r²SCAN run on orthorhombic Hf₃Cu₄Ga₄ (Immm) finished: imaginary part of the dielectric constant due to interband transitions at 3 eV = 12, imaginary part of the dielectric constant due to interband transitions at 5 eV = 12
r²SCAN run on hexagonal Ta₂CrB₆ (P6/mmm) finished: imaginary part of the dielectric constant due to interband transitions at 3 eV = 12, imaginary part of the dielectric constant due to interband transitions at 5 eV = 8.8
r²SCAN run on CuSeS (P213) finished: imaginary part of the dielectric constant due to interband transitions at 0.5 eV = 28, imaginary part of the dielectric constant due to interband transitions at 0.75 eV = 16, imaginary part of the dielectric constant due to interband transitions at 1 eV = 8.8, imaginary part of the dielectric constant due to interband transitions at 1.25 eV = 6.0, imaginary part of the dielectric constant due to interband transitions at 1.5 eV = 3.9, imaginary part of the dielectric constant due to interband transitions at 2 eV = 1.4
r²SCAN run on tetragonal Sr₂Ga₃Al₄Sn (P4̄m2) finished: imaginary part of the dielectric constant due to interband transitions at 0.5 eV = 27, imaginary part of the dielectric constant due to interband transitions at 0.75 eV = 26, imaginary part of the dielectric constant due to interband transitions at 1 eV = 18, imaginary part of the dielectric constant due to interband transitions at 1.25 eV = 17, imaginary part of the dielectric constant due to interband transitions at 1.5 eV = 23, imaginary part of the dielectric constant due to interband transitions at 2 eV = 30
r²SCAN run on SrAu10Al2 (Fmmm) finished: imaginary part of the dielectric constant due to interband transitions at 0.5 eV = 97, imaginary part of the dielectric constant due to interband transitions at 0.75 eV = 73, imaginary part of the dielectric constant due to interband transitions at 1 eV = 58, imaginary part of the dielectric constant due to interband transitions at 1.25 eV = 41, imaginary part of the dielectric constant due to interband transitions at 1.5 eV = 28, imaginary part of the dielectric constant due to interband transitions at 2 eV = 17
r²SCAN run on tetragonal CaMg₄Au₅ (P4/mmm) finished: imaginary part of the dielectric constant due to interband transitions at 3 eV = 3.3, imaginary part of the dielectric constant due to interband transitions at 5 eV = 3.2
r²SCAN run on ZrTiRh (P4/nmm) finished: imaginary part of the dielectric constant due to interband transitions at 0.5 eV = 89, imaginary part of the dielectric constant due to interband transitions at 0.75 eV = 52, imaginary part of the dielectric constant due to interband transitions at 1 eV = 45, imaginary part of the dielectric constant due to interband transitions at 1.25 eV = 36, imaginary part of the dielectric constant due to interband transitions at 1.5 eV = 30, imaginary part of the dielectric constant due to interband transitions at 2 eV = 32
r²SCAN run on Ti3Ni4Si4 (Immm) finished: imaginary part of the dielectric constant due to interband transitions at 3 eV = 14, imaginary part of the dielectric constant due to interband transitions at 5 eV = 9.2
r²SCAN run on PrPdGa (Pnma) finished: imaginary part of the dielectric constant due to interband transitions at 0.5 eV = 98, imaginary part of the dielectric constant due to interband transitions at 0.75 eV = 67, imaginary part of the dielectric constant due to interband transitions at 1 eV = 47, imaginary part of the dielectric constant due to interband transitions at 1.25 eV = 34, imaginary part of the dielectric constant due to interband transitions at 1.5 eV = 20, imaginary part of the dielectric constant due to interband transitions at 2 eV = 14
r²SCAN run on Ba2Ga3Al6 (P-62m) finished: imaginary part of the dielectric constant due to interband transitions at 0.5 eV = 43, imaginary part of the dielectric constant due to interband transitions at 0.75 eV = 40, imaginary part of the dielectric constant due to interband transitions at 1 eV = 33, imaginary part of the dielectric constant due to interband transitions at 1.25 eV = 29, imaginary part of the dielectric constant due to interband transitions at 1.5 eV = 30, imaginary part of the dielectric constant due to interband transitions at 2 eV = 35
r²SCAN run on orthorhombic Nb₂RhAu₂ (Immm) finished: imaginary part of the dielectric constant due to interband transitions at 0.5 eV = 57, imaginary part of the dielectric constant due to interband transitions at 0.75 eV = 42, imaginary part of the dielectric constant due to interband transitions at 1 eV = 45, imaginary part of the dielectric constant due to interband transitions at 1.25 eV = 42, imaginary part of the dielectric constant due to interband transitions at 1.5 eV = 40, imaginary part of the dielectric constant due to interband transitions at 2 eV = 21
r²SCAN run on Ca4InGe (C2/c) finished: imaginary part of the dielectric constant due to interband transitions at 3 eV = 6.3, imaginary part of the dielectric constant due to interband transitions at 5 eV = 5.1
r²SCAN run on L12-ordered Fe₃Pt finished: imaginary part of the dielectric constant due to interband transitions at 3 eV = 17, imaginary part of the dielectric constant due to interband transitions at 5 eV = 6.2
r²SCAN run on tetragonal MnFeNi₆ (P4/mmm) finished: imaginary part of the dielectric constant due to interband transitions at 3 eV = 16, imaginary part of the dielectric constant due to interband transitions at 5 eV = 5.1
r²SCAN run on orthorhombic ScTaB₃ (Cmcm) finished: imaginary part of the dielectric constant due to interband transitions at 0.5 eV = 31, imaginary part of the dielectric constant due to interband transitions at 0.75 eV = 22, imaginary part of the dielectric constant due to interband transitions at 1 eV = 15, imaginary part of the dielectric constant due to interband transitions at 1.25 eV = 12, imaginary part of the dielectric constant due to interband transitions at 1.5 eV = 12, imaginary part of the dielectric constant due to interband transitions at 2 eV = 15
r²SCAN run on YNiSb (P63mc) finished: imaginary part of the dielectric constant due to interband transitions at 3 eV = 13, imaginary part of the dielectric constant due to interband transitions at 5 eV = 9.1